Q: What does DFT (r2SCAN) give for a Zn atom (bonded to 3 O; 2.54 Å from the defect) at interstitial H (charge -1; as a hydroxyl; nearest metals Zn at 2.4 Å, In at 2.5 Å, Zn at 2.5 Å, Zn at 2.9 Å and Ga at 3.1 Å) in amorphous InGaZnO4 with a low mass density of 4.75 g cm⁻³ (remark: not checked against measurements; a learned potential made the glass; metals trap two of the electrons, and in HSE06 such forms are almost never as stable as charge +1; without the cell's charged background, about 0.2 eV higher per unit of positive charge; with the core hole its sign may differ)?
A: The Zn 1s binding energy shift in the initial-state approximation, relative to the Zn mean in the pristine film is 1.08 eV and the initial-state Zn 1s core-level binding energy shift relative to the same atom in the defect-free structure is 0.50 eV.